First-principles data

When hexagonal Y2MgAl3 [No. 194] is calculated with r²SCAN, the formation energy is -0.4 eV per atom.
We ran r²SCAN on triclinic EuHP4O12 [No. 2] and found that its formation energy is -2.4 eV per atom.
We ran r²SCAN on cubic Nb6CoRu [No. 200] and found that its formation energy is -0.1 eV per atom.
When orthorhombic CaLaAu2 [No. 38] is calculated with r²SCAN, the formation energy is -0.9 eV per atom.
We ran r²SCAN on orthorhombic Sr3Al2Ge2 [No. 71] and found that its formation energy is -0.6 eV per atom.
We ran r²SCAN+rVV10 on CsNaPuBr6 [P-31c] and found that its formation energy is -1.7 eV per atom.
When trigonal MgCdSnCl6 [No. 163] is calculated with r²SCAN+rVV10, the formation energy is -1.6 eV per atom.
We ran r²SCAN on Hf2Pd2Cu2InAl [P-4m2] and found that its formation energy is -0.5 eV per atom.
When tetragonal Rb2EuMgSb2 [No. 115] is calculated with r²SCAN+rVV10, the formation energy is -0.8 eV per atom.
When La2Rh2PdSi3 [Amm2] is calculated with r²SCAN, the formation energy is -1.1 eV per atom.
We ran r²SCAN+rVV10 on triclinic C28H18N4O4S4 [No. 2] and found that its formation energy is 0.0 eV per atom.
When monoclinic Li4Yb3Si2N6 [No. 12] is calculated with r²SCAN, the formation energy is -1.1 eV per atom.
When Ti2Pt2Cu [P4/mbm] is calculated with r²SCAN, the formation energy is -0.7 eV per atom.
We ran r²SCAN on Y6As3P2S [C2/m] and found that its formation energy is -1.9 eV per atom.
We ran r²SCAN on rhombohedral La2Ni3Ir [No. 166] and found that its formation energy is -0.4 eV per atom.
We ran r²SCAN+rVV10 on monoclinic HfNbS4 [No. 10] and found that its formation energy is -1.4 eV per atom.